We ran rVV10 on InGaSe$_2$I$_2$ (Cm) and found that its formation energy per atom is -0.6 eV/atom. We ran SCAN+rVV10 on LaHgPO (P4/nmm) and found that its formation energy per atom is -1.8 eV/atom. We ran hybrid DFT (HSE06) on Mg2GeZn2O5 (R3m) and found that its formation energy per atom is -1.7 eV/atom. When LaIr3Pt2 (P6/mmm) is calculated with r2SCAN+rVV10, the formation energy per atom is -0.6 eV/atom. We ran r2SCAN+SOC on K$_2$HgGeSe$_4$ (I$\bar{4}$2m) and found that its formation energy per atom is -0.8 eV/atom. We ran DFT (LDA) on strontium calcium telluride (Sr$_2$CaTe$_3$) (P$\bar{3}$m1) and found that its formation energy per atom is -1.7 eV/atom. We ran DFT-PBEsol on MgSnF$_6$ (magnesium hexafluorostannate) (P312) and found that its formation energy per atom is -2.9 eV/atom. When Al2AsSb (R3m) is calculated with AM05 (remark: doubtful: it includes the strain energy of another functional's geometry), the formation energy per atom is -0.2 eV/atom. When titanium molybdenum aluminum carbide (TiMo$_2$AlC$_2$) (P6$_3$/mmc) is calculated with PET-MAD-S 1.6 (machine-learned potential), the formation energy per atom is -0.5 eV/atom. When the Pd-Au-Cu-Zn compound PdAuCuZn (Pmmm) is calculated with DFT-PBEsol, the formation energy per atom is -0.3 eV/atom. When SrMgCu (P4/nmm) is calculated with rev-vdW-DF2, the formation energy per atom is -0.1 eV/atom. We ran rMS-RPBEl on vanadium lead bromide (VPb$_2$Br$_6$) (C2/m) (remark: doubtful: it includes the strain energy of another functional's geometry) and found that its formation energy per atom is -0.8 eV/atom. When cesium rubidium iodide (Cs$_2$RbI$_3$) (P$\bar{3}$m1) is calculated with DFT (r2SCAN), the formation energy per atom is -1.9 eV/atom. We ran DFT (LDA) on the Al-Ir-Zn compound AlIrZn$_2$ (I$\bar{4}$m2) (remark: doubtful: it includes the strain energy of another functional's geometry) and found that its formation energy per atom is -0.4 eV/atom. When SrIrRhSe6 (P312) is calculated with hybrid DFT (HSE06), the formation energy per atom is -0.6 eV/atom. When Cs$_6$OTe$_2$ (P$\bar{3}$m1) is calculated with DFT (r2SCAN), the formation energy per atom is -1.2 eV/atom.